First-principles data

- KNa2P(110) slab (space group Fm-3m), film thickness 7.6 Å: vdW-DF-cx EA 3.0 eV
- ZnMoF6(11-20) slab (space group R-3), film thickness 10.4 Å: r2SCAN+rVV10 (remark: doubtful: the gap is so narrow that the bands may be crossed or inverted) theoretical E_gap 0.1 eV
- Cu2InGa5P4S4 (space group I-42m): SOGGA11 mixing energy relative to CuIn3P2S2 and CuGa3P2S2 in the P-4m2 structure 13.90 meV per atom
- Ru3Ir (space group P6_3/mmc), Fe-for-Ru substitution (FeRu), 1 of 18 replaced: DFT (PBEsol) energy of substitution 0.2 eV